Simulation summary

PuIr3B2 (space group P6/mmm) by MS-B86bl => D(E) averaged from about 0.4 eV below to about 0.4 eV above E$_F$ 0.942 states/eV per atom, spin polarization near E$_F$ 79.17 %, largest on-site spin moment 5.203 μ_B
ZrSnS$_2$Te$_2$ (space group P3m1), Fe-on-Sn substitution (next to 6 Te), on 1 of 8 sublattice sites by DFT (r2SCAN) => D(E) averaged from about 0.4 eV below to about 0.4 eV above E$_F$ 0.344 states/eV per atom, spin polarization near E$_F$ -5.52 %, net spin magnetization integrated over the cell 3.071 μ_B, largest on-site spin moment 3.077 μ_B
niobium carbide NbC (space group P6$_3$/mmc), vanadium-on-Nb substitution (site 1 of 2), on 1 of 24 sublattice sites by HISS => D(E) averaged from about 0.4 eV below to about 0.4 eV above E$_F$ 0.315 states/eV per atom
Y2TeS (space group P63/mmc), neutral Te interstitial, 32-atom cell by hybrid DFT (HSE06) => D(E) averaged from about 0.4 eV below to about 0.4 eV above E$_F$ 0.261 states/eV per atom